With DD-PBE0 on HSE06 geometries, we obtain for the Bi-Te pair (Bi_Si–Te_Si) in diamond cubic Si (charge 0, spin 1/2, about C3v symmetry, nucleus: Si with 4 Si at 2.36 Å, 4.48 Å from the atom with the most spin, mean of 3 alike, the lower in isotropic coupling's size of 2 such) (remark: probably depends on the cell's size; the isotropic part lacks core polarization) a ²⁹Si Fermi contact term of -14.7 MHz and a ²⁹Si dipolar hyperfine coupling T (A∥ = a_iso + 2T) of -0.10 MHz.
With PBEsol on HSE06 geometries, we obtain for the B-Cl pair (B_Si–Cl_C) in 4H-SiC (4H polytype, charge +1, spin 1/2, on the hexagonal site of C and the quasi-cubic site of Si, about C1 symmetry, nucleus: Si with 4 C at 1.89 to 1.90 Å and 1 Si at 2.64 Å, 2.64 Å from the atom with the most spin) (remark: the isotropic part lacks core polarization) a ²⁹Si Fermi contact term of -23.3 MHz and a ²⁹Si dipolar hyperfine coupling T (A∥ = a_iso + 2T) of -1.33 MHz.